Simulation summary

r²SCAN run on Hg1 In5 Pt6 (space group Imm2, #44) finished: energy of formation = -0.54 eV/atom